Computed values

Within r2SCAN+rVV10, the band of the C-C stretch of CH2 bonded to C and Si (mixed with the C-C stretch of CH3 bonded to C; rock of CH3 bonded to C; one mode per cell) at the reacting site after the step O-H* + Si(nPr)Cl3 → O-Si(nPr)Cl2* + HCl on (101)-oriented alpha-cristobalite SiO2 with 4.9 Q3 Si-OH surface sites per nm² (simulation cell of 1.6 nm²) (remark: not checked against measurements; the product may have lower forms) is found to have an infrared intensity per cell for polarization perpendicular to the surface of 0.0 km/mol.